Calculated properties

When InGaAl8As4P6 [No. 6] is calculated with DFT-r2SCAN, the hole mass (harmonic mean over directions) is 0.310 m_e.
We ran DFT-PBEsol on BaNiO2 [No. 63] (remark: doubtful) and found that its hole mass (harmonic mean over directions) is 1.106 m_e.
We ran rVV10 on Mg8Te3Se5 [No. 8] and found that its hole mass (harmonic mean over directions) is 0.419 m_e.
When CuC2N3 [Cmcm] (-2% uniaxial strain along [001]) is calculated with rev-vdW-DF2 (remark: doubtful), the hole mass (harmonic mean over directions) is 1.026 m_e.